Task: estimate the GGA-PBEsol result for Al6N4PAs (P3m1, No. 156) (same cell size and shape as Ga6N4PAs).
Answer: theoretical energy gap 0.00 eV

Q: What does mBEEF give for Ag2Al2Se2TeS (P1, No. 1) (at 4 GPa)?
A: The theoretical energy gap is 2.15 eV.

Q: What does QSGW give for ZnO (P3m1) (+2.4% biaxial strain in the (0001) plane)?
A: The theoretical energy gap is 3.71 eV.
In the lab, unstrained ZnO (wurtzite, P63mc) shows a band gap of 3.2 eV.

Task: estimate the r²SCAN result for NbMoSe3Te (P3m1, No. 156) (-3% biaxial strain parallel to (0001)).
Answer: theoretical energy gap 0.00 eV

Q: What does HSE give for Hf6N2O (P-31m, No. 162) (same cell size and shape as Ti6N2O)?
A: The theoretical energy gap is 0.00 eV.

Q: What does LDA give for Ba2SrPbSe4 (P2/m)?
A: The theoretical energy gap is 2.24 eV.

Task: estimate the LMBJ result for NbRhGe (F-43m, No. 216).
Answer: theoretical energy gap 0.66 eV

Q: What does HSE give for SbRuF6 (R-3, No. 148) (remark: doubtful: it relaxed to a cell whose proportions differ from the given one's by over 8%)?
A: The theoretical energy gap is 2.52 eV.

Q: What does HSE12s give for PbSi3 (P3m1, No. 156) (same cell size and shape as SnSi3)?
A: The theoretical energy gap is 0.00 eV.

Task: estimate the GGA-PBEsol result for MgCd4S2Te3 (R3m, No. 160) (remark: doubtful: the gap is so narrow that the bands may be crossed or inverted).
Answer: theoretical energy gap 0.07 eV

Q: What does BEEF-vdW give for RuNiGaMg (Pmmm)?
A: The theoretical energy gap is 0.00 eV.

Q: What does HISS give for Ru7Cu (Cmm2, No. 35)?
A: The theoretical energy gap is 0.00 eV.

Q: What does DD-r2SCANH give for Si2Br (R-3m) (on the lattice of Si2Cl)?
A: The theoretical energy gap is 1.77 eV.

Task: estimate the HSE result for BeSnPAs (Cc, No. 9).
Answer: theoretical energy gap 1.39 eV

Q: What does DD-r2SCANH give for KAgF2 (R-3m, No. 166)?
A: The theoretical energy gap is 6.46 eV.

Q: What does MS1 give for RbK2H2F (I4/mmm, No. 139)?
A: The theoretical energy gap is 4.48 eV.